Computed values

Q: What does r2SCAN with independent particles and HSE06's gap give for B2 Ca1 O6 Ti1 (space group No. 148)?
A: The V-number is 29.4, the polarization-dependent absorption edge shift is 0.02 eV, the IPA optical dielectric constant is 3.58, the photovoltaic efficiency limit for an absorber thickness of 500 nm is 0.0 % and the α(589 nm) is 0.00 per μm.